DFT results

At the r²SCAN+D3(BJ) level, triclinic Cd3Br4Cl2 in P-1 (biaxially strained by -3.6% in the (100) plane) (remark: doubtful) shows a hole mass (harmonic mean over directions) of 1.197 m_e.
According to PET-OMAD-S (machine-learned potential), trigonal ZnSn2Te3 in P-3m1 has a volume of 28 Å³ per atom.
At the DFT (LDA) level, monoclinic Zr2PbBaO6 in Cm (remark: doubtful: it includes the strain energy of another functional's geometry) shows a formation energy of -3.2 eV per atom.
According to DFT (LDA), trigonal Zn2Sn2S3Se in P3m1 has a formation energy of -0.5 eV per atom.
At the WC level, trigonal ScGaO3 in P3m1 shows a formation energy of -2.7 eV per atom.
According to DFT-PBEsol, monoclinic AlGaInN3 in Cm has a mean electron effective mass of 0.16 electron masses.
According to PBE+D3(BJ), tetragonal AlGa2InAs4 in P-4m2 has a volume of 24 Å³ per atom.
At the DFT (LDA) level, hexagonal AlInZn2O5 in P63/mmc (biaxially strained by +1% in the (0001) plane) shows an energy relative to the unstrained cell of 1.769 meV/atom and a mean in-plane stress, positive in tension of 2.858 GPa.
According to DFT (LDA), rhombohedral Hg2SeTe in R3m (ε_biax = +3% in the (10-10) plane, all other strains zero) has an energy relative to the unstrained cell of 18.28 meV/atom and a mean in-plane stress, positive in tension of 2.952 GPa.
At the PBE+D3(BJ) level, orthorhombic HfF2I2 in Cmmm (-0.8% axial strain in the [100] direction) shows a longest distance from F to its first shell of neighbours of 2.070 Å and a mean transverse strain of 0.070 %.
According to DFT-PBEsol, tetragonal In2CuLiTe4 in I-4 has a hole mass (harmonic mean over directions) of 0.196 m_e.
According to DFT-PBEsol, orthorhombic NbTaC2 in Pmm2 has a volume of 11 Å³ per atom.
According to DFT-r2SCAN, La2ScAlO6 in C2/m (+3% biaxial strain in the (100) plane) has a hole mass (harmonic mean over directions) of 1.649 m_e, an energy relative to the unstrained cell of 22.75 meV/atom and a mean in-plane stress, positive in tension of 9.931 GPa.
At the DFT-PBEsol level, orthorhombic ZnMnCdS3 in Imm2 (ε_biax = +1.5% in the (001) plane, all other strains zero) shows a net magnetic moment of 0.0 μB per atom.
At the DFT-PBE level, Mg2Zn in R32 shows a volume of 20 Å³ per atom.
According to DFT-HSE06, NaH in Fm-3m has a computed band gap of 4.9 eV.
According to DFT (LDA), PbTiO3 in Imma has a computed smallest direct gap of 1.509 eV.
According to SevenNet-l3i5 (machine-learned potential), a two-dimensional crystal of SnNbSe2Te2 (biaxial strain ε_∥ = +4.8%) has an energy relative to the unstrained cell of 23.10 meV/atom and a mean in-plane stress, positive in tension of 1.442 N/m.
At the MACE-MPA-0+D3(BJ) (machine-learned potential) level, rhombohedral AlInO3 in R3m (remark: without LO-TO splitting) shows a highest zone-center phonon frequency of 632 cm⁻¹.
According to DFT-PBEsol, orthorhombic NbBiK2O6 in Pmm2 has a volume of 14 Å³ per atom.
According to DFT-PBE, monoclinic CrCdO2 in P21/m has a density of states within about 0.2 eV of the Fermi level of 0.348 states/eV per atom, a spin polarisation near the Fermi level of 64.60 % and a largest spin moment on one atom of 3.325 μB.
At the SevenNet-l3i5 (machine-learned potential) level, orthorhombic Pd2Ru3Ge2Si3 in Cmmm (remark: doubtful: it relaxed to a cell whose proportions differ from the given one's by over 8%) shows a volume of 14 Å³ per atom.
According to PBE+U, Na6Cr2O7 in Pc has a formation energy of -1.9 eV per atom.
According to DFT-HSE06, tetragonal TiHfS4 in P-4m2 (16 GPa) has a computed band gap of 0.8 eV.